First-principles data

Within vdW-DF2, lanthanum copper oxytelluride (space group P4/nmm) is found to have an enthalpy of formation of -2.05 eV atom⁻¹.

Within r2SCAN meta-GGA, Ga₂CaSe₂Te₂ (space group Cccm) is found to have an enthalpy of formation of -0.97 eV atom⁻¹.

AgLuOSe (space group P4/nmm) was studied in MACE-MPA-0 (machine-learned potential), where its enthalpy of formation equals -1.97 eV atom⁻¹.

AlCaNaH₆ (space group F4̄3m) was studied in RPA@r²SCAN, where its enthalpy of formation equals -0.34 eV atom⁻¹.

Within r²SCAN-L, Nb₄Ta₃Zr (space group P4/mmm) is found to have an enthalpy of formation of 0.05 eV atom⁻¹.

Within GGA-PBEsol, NiCo₄Fe (space group P3m1) is found to have an enthalpy of formation of 0.03 eV atom⁻¹.

Within PET-OMat-S (machine-learned potential), Cd₂Zn₂CaBa (space group P3̄m1) is found to have an enthalpy of formation of -0.29 eV atom⁻¹.

Within r2SCAN meta-GGA, CuMn₂Ge (space group P4/mmm) is found to have an enthalpy of formation of -0.08 eV atom⁻¹.